MACE-MPA-0+D3(BJ) (machine-learned potential) predicts that ZrHf$_{2}$S$_{5}$Se (P3m1) has a formation energy from the elements of -1.62 eV atom⁻¹.
DFT-PBEsol gives Na$_{3}$K$_{3}$Sb$_{2}$O$_{8}$ (P2) a formation energy from the elements of -1.64 eV atom⁻¹.
PBE+D3(BJ) predicts that In$_{2}$BiSbTe$_{6}$ (Cm) has a formation energy from the elements of -0.20 eV atom⁻¹.
DFT-PBE gives Si$_{3}$GeN$_{4}$O$_{2}$ (P1) a formation energy from the elements of -1.35 eV atom⁻¹.
PBE+D3(BJ) predicts that Sn5ZnO6 (Pmm2) has a formation energy from the elements of -1.30 eV atom⁻¹.
PET-OMAD-S (machine-learned potential) gives GeSi$_{3}$C$_{3}$Sn (P3m1) a formation energy from the elements of 0.28 eV atom⁻¹.
DFT-PBEsol predicts that Hf5ZrN8 (I-4) has a formation energy from the elements of -1.47 eV atom⁻¹.
MACE-MPA-0 (machine-learned potential) gives CoNi3GeSi3 (Imm2) a formation energy from the elements of -0.38 eV atom⁻¹.
DFT-PBE predicts that Zr3CN2 (P-3m1) (remark: doubtful: it includes the strain energy of another functional's geometry) has a formation energy from the elements of -1.51 eV atom⁻¹.
revPBE+D3(BJ) gives In$_{6}$C$_{3}$Te$_{2}$S (Cm) a formation energy from the elements of 0.42 eV atom⁻¹.
MACE-MPA-0+D3(BJ) (machine-learned potential) gives MoWSe$_{3}$Te (C2/m) a formation energy from the elements of -0.53 eV atom⁻¹.
DFT-PBEsol predicts that cesium fluorosilicate (Fm$\bar{3}$m) has a formation energy from the elements of -3.22 eV atom⁻¹. When Cs2SiF6 (Fm-3m) is measured, the formation enthalpy is -2801 kJ/mol (298 K).
DFT-PBEsol gives Zn$_{2}$MgO$_{3}$ (Cm) (remark: doubtful: it includes the strain energy of another functional's geometry) a formation energy from the elements of -1.86 eV atom⁻¹.
DFT-PBE predicts that V$_{2}$BiLuO$_{8}$ (I$\bar{4}$) (remark: doubtful: it includes the strain energy of another functional's geometry) has a formation energy from the elements of -2.38 eV atom⁻¹.
DFT-PBE predicts that Ge2SeS3 (C2) (remark: doubtful: it includes the strain energy of another functional's geometry) has a formation energy from the elements of -0.30 eV atom⁻¹.
LDA+SOC gives W$_{2}$MoTi$_{3}$Se$_{12}$ (P$\bar{6}$2m) (remark: doubtful: it includes the strain energy of another functional's geometry) a formation energy from the elements of -0.81 eV atom⁻¹.